First-principles data

Pt2PdAl [#69] / r²SCAN+SOC / density of states within about 0.4 eV of the Fermi level 0.539 states/eV per atom